* aqueous cleavage of the Si-Si bond of Si(OH)-Si at a corner of a ten-atom cage cut from silicon and capped with H, as on a (111) face (a cluster model of silicon) by water (helped by H3PO4), associative attack at 1 molar etchant, with 3 more water molecules included explicitly: ωB97M-V/C-PCM//B3LYP-D4 (remark: this method missed its lab check; in ωB97M-V/SMD it lies below a neighboring minimum, so is no barrier from that side) Gibbs energy of the third transition state relative to the separated reactants (2 H transfers, 25 °C) 101.9 kJ/mol